{"compound": "CdZrN2", "space_group": "I41/amd", "system": "+1.5% uniaxial strain along [001], other dimensions held", "method": "r²SCAN", "strain energy per atom [meV per atom]": 1.491, "σ_uniaxial (tensile > 0) [GPa]": 2.696}
{"compound": "Co1 Ru3 Si5 W1", "space_group": "P4mm, tetragonal", "system": "+1.2% isotropic strain within the (001) plane", "method": "HSE", "volume [Å³ per atom]": 12.4}
{"compound": "Al4 Ir1 Ni2 Pt1", "space_group": "I4mm, tetragonal", "system": "+3% uniaxial strain parallel to [110]", "method": "MACE-MPA-0 (machine-learned potential)", "volume [Å³ per atom]": 13.3}
{"compound": "Cu1 O2 Sn1", "space_group": "C2/m, monoclinic", "system": "(010) biaxial strain, ε∥ = -4.5%, ε⊥ = 0", "method": "HSE12", "largest local magnetic moment (spin contribution) [μ_B]": 0.734}
{"compound": "Ce1 Pt2 Zn3", "space_group": "P6/mmm, hexagonal", "method": "GGA-PBEsol", "magnetic moment [μB per atom]": 0.10}
{"compound": "F3 Li1 Na2 O3 W1", "space_group": "R3, rhombohedral", "method": "GGA-PBEsol", "remark": "doubtful", "reciprocal of the direction-averaged inverse hole effective mass [m_e]": 5.871}
{"compound": "V3Rh2", "space_group": "C2/c", "method": "r²SCAN", "electronic density of states near the Fermi level (within about 0.4 eV) [states/eV per atom]": 1.077}
{"compound": "Eu2STe", "space_group": "Pmc21", "method": "SevenNet-l3i5 (machine-learned potential)", "heat of formation [eV/atom]": -1.78}
{"compound": "La4GeSi3", "space_group": "Pmm2", "method": "GGA-PBEsol", "volume [Å³ per atom]": 25.1}
{"compound": "C4 Si1 V2 Zr1", "space_group": "P3m1, trigonal", "method": "r²SCAN", "electronic density of states near the Fermi level (within about 0.2 eV) [states/eV per atom]": 0.650}
{"compound": "C16H10ZnN4O2", "space_group": "P-1, triclinic", "system": "at a pressure of 2 GPa", "method": "LAK", "calculated energy gap [eV]": 2.53}
{"compound": "Cd2 Mg1 Te6 Zn3", "space_group": "Pmm2, orthorhombic", "method": "GGA-PBEsol", "remark": "doubtful", "average electronic part of the relative permittivity": 8.353, "direction-averaged n(0)": 2.890}